DFT results

Calculations on Sc2GaAlO6 (space group R3) with PW91 yield a volume of 10.5 Å³ per atom. Calculations on Al2 As5 Ga1 In2 (space group #160) with PBEsol yield a formation energy of -0.29 eV per atom. With r²SCAN+rVV10, we obtain for a two-dimensional structure of C1 Pb1 Si1 Te1 (space group #160) (2 layers) (remark: doubtful) an electron affinity of 3.72 eV. Calculations on an As1 Tl1(110) slab (space group #216) (6.7 Å film) with PBE yield an electron affinity of 4.44 eV. Calculations on a δ-WN(11-20) slab (5.7 Å film) with PBE yield a surface energy of 1.63 J/m². With r2SCAN, we obtain for β-MoB (space group #63) a density of states within about 0.4 eV of the Fermi level of 0.402 states/eV per atom. Calculations on Al2 As3 Ga1 (space group #9) with PBEsol yield a volume of 22.9 Å³ per atom. With PET-OMAD-S (machine-learned potential), we obtain for a neutral missing gold atom in β-Ti3Au (space group #223) (32-atom cell, Au-rich) a formation energy of 4.14 eV. With HSE06@PBE, we obtain for ordered In0.5Ga0.5Se (space group #164) a theoretical smallest direct gap of 1.078 eV. Calculations on a Mg1 Se3 Zn2(010) slab (space group #44) (6.1 Å film) with TPSS yield an ionization potential of 6.14 eV. With PBE, we obtain for a Th2S3-type Ti2O3(100) slab (11.8 Å film) a mean distance to the nearest neighbour of 2.002 Å, a distance between the film's outermost nuclei of 12.43 Å and a shortest distance between two atoms of 1.849 Å. Calculations on a neutral missing oxygen atom (site 1 of 7) in La2 O9 Si1 Ti2 (space group #12) (28-atom cell) with PBEsol yield a largest shift of a host atom of 0.521 Å. With LDA, we obtain for Hg1 Se3 Sn1 (space group #156) a density of states within about 0.2 eV of the Fermi level of 0.532 states/eV per atom. Calculations on a beta-BiAsO4(001) slab (11.6 Å film) with LAK yield an electron affinity of 4.34 eV. Calculations on a two-dimensional structure of ordered Hf0.5Zr0.5O2 (space group #12) (2 layers) with PET-OMat-S+D3(BJ) (machine-learned potential) yield a cleavage energy of 0.46 J/m². With LDA, we obtain for Al3P2As (space group Pmn21) a theoretical smallest direct gap of 1.214 eV.